WCl⁺ + NH2 + 2e⁻ channel in electron ionization of gas-phase WCl(NH2) by B2GP-PLYP-D3(BJ)//ωB97X-D3(BJ) (remark: not checked against measurements; a ground state's spin is unsure) => thermochemical reaction threshold ΔE(0 K) 12.10 eV
a Si dangling bond (backed by three C) with added F near the interface of SiO2 on 4H-SiC(11-20), 0.8 Å into the 4H-SiC from interface 1 by r²SCAN (remark: one site in one model; a lower structure may be missing; the same calculation in HSE06 missed its lab check) => (+1/0) charge transition level above the VBM of 4H-SiC 0.14 eV
Ti at the Cu(111)/α-Al2O3(0001) coincidence interface with O-terminated α-Al2O3, Γ = 1/0.72 atoms/nm², 13:4 interface supercell, twisted by 13.9°, Al2O3 lattice strained -4.2% and -4.2% by GGA-PBEsol (remark: the same calculation in r2SCAN missed its lab check; an idealized interface, with no sites tried inside the Al2O3; a lower, rearranged form isn't counted; the conductor would break within itself first; the fracture surfaces are metastable; the bare oxygen-rich face may have a lower form) => Rice-Wang change in work of separation per solute atom, solute on the Cu fracture surface (negative if embrittling) 5.28 eV
surface reaction Ta(NH2)Cl3* → TaCl3* + NH2* on the N termination of ε-phase TaN(10-11) by rev-vdW-DF2 (remark: this method missed its lab check) => forward barrier Ea,fwd, referenced to the adsorbed reactant 0.53 eV
gas-phase dissociative ionization e⁻ + Ni(MeCp)H → Ni(MeCp)⁺ + H + 2 e⁻ by ωB97M-V//ωB97X-D3(BJ) (remark: not checked against measurements; a ground state's spin is unsure) => thermochemical reaction threshold ΔE(0 K) 9.53 eV
gaseous Ir(chd)⁻, triplet, anion of: (1,3-cyclohexadiene)iridium by B2GP-PLYP-D3(BJ)//ωB97X-D3(BJ) => singlet energy relative to the triplet (without ZPE) 0.06 eV
[MoCl3(OH)2(H2O)]⁻ in aqueous solution, six-coordinate octahedral, total spin 1 by ωB97M-V/SMD//B3LYP-D4 with no outer waters => lowest Mo–Cl Wiberg bond index 0.52, highest Wiberg bond index (WBI) between Mo and Cl 0.59, minimum Mo–OH Wiberg bond order 0.83, max Wiberg BO for Mo–hydroxo bonds 0.92, WBI(Mo–OH₂) 0.23
Si vacancy near the interface of SiO2 on Si(001) under 1.5% biaxial tension, depth 2.1 Å in Si (interface 1), site coordinated by 4 Si by r²SCAN (remark: one site in one model; one charge is only metastable; the defect moves or rebonds away from this site; includes a wider rearrangement of the stack; a lower state of another sort isn't counted; the same calculation in HSE06 missed its lab check) => ε(0/-1) − E_VBM, Si 0.77 eV, ε(-1/-2) − E_VBM, Si 0.81 eV